B5 Ga1 N3 Sb3 [#8] by HSE (remark: doubtful: it includes the strain energy of another functional's geometry) -> formation enthalpy 0.0 eV atom⁻¹
MnWCr4 [Pmma] by r²SCAN (remark: doubtful: it includes the strain energy of another functional's geometry) -> formation enthalpy 0.3 eV atom⁻¹